Calculated properties

Task: estimate the r²SCAN result for orthorhombic Zr3SiSe in Cmcm, No. 63 (+0.8% isotropic strain within the (001) plane).
Answer: longest distance from Zr to its first shell of neighbours 2.813 Å and strain normal to the (001) plane -0.688 %

Q: What does r²SCAN give for orthorhombic magnesium zirconium nitride (MgZr3N) in Pmmm, No. 47 (-1.2% isotropic strain within the (100) plane)?
A: The longest distance from Zr to its first shell of neighbours is 2.254 Å and the strain normal to the (100) plane is 0.557 %.

Q: What does r²SCAN give for monoclinic magnesium hafnium zirconium nitride (Mg2HfZrN4) in P2/m, No. 10 (+2.4% isotropic strain within the (010) plane)?
A: The longest distance from Zr to its first shell of neighbours is 2.256 Å and the strain normal to the (010) plane is -0.788 %.

Q: What does HSE06+D3 give for monoclinic zirconium sulfide (ZrS3) in P21/m, No. 11 (+1% uniaxial deformation along [100])?
A: The longest distance from Zr to its first shell of neighbours is 2.734 Å and the mean transverse strain is -0.093 %.

Q: What does r²SCAN give for Zr8AgAuIn2 in C2/m (+2% biaxial strain in the (001) plane)?
A: The longest distance from Zr to its first shell of neighbours is 3.196 Å and the strain normal to the (001) plane is -2.466 %.

Task: estimate the r²SCAN result for β-ZrSi in Cmcm (+2.4% uniaxial strain along [010]).
Answer: longest distance from Zr to its first shell of neighbours 2.950 Å and mean transverse strain -0.426 %

Task: estimate the HSE result for orthorhombic ZrSi2C3 in Imm2, No. 44.
Answer: longest distance from Zr to its first shell of neighbours 2.217 Å

Q: What does r²SCAN give for orthorhombic zirconium germanide (ZrGe) in Cmcm, No. 63?
A: The longest distance from Zr to its first shell of neighbours is 3.021 Å.

Q: What does rVV10 give for ZrTiSe4 in P2/m (+3% biaxial strain in the (100) plane)?
A: The longest distance from Zr to its first shell of neighbours is 2.731 Å and the strain normal to the (100) plane is -1.884 %.

Q: What does r²SCAN+D3(BJ) give for HfZrSnS6 in Cm (+2% biaxial strain in the (001) plane)?
A: The longest distance from Zr to its first shell of neighbours is 2.676 Å and the strain normal to the (001) plane is -1.227 %.

Task: estimate the r²SCAN result for BaZrAsPO8 in Cm (-2.4% biaxial strain in the (001) plane).
Answer: longest distance from Zr to its first shell of neighbours 2.102 Å and strain normal to the (001) plane 1.631 %

Task: estimate the r²SCAN result for orthorhombic Hf-Zr-Ga compound Hf2ZrGa3 in Cmmm, No. 65.
Answer: longest distance from Zr to its first shell of neighbours 3.013 Å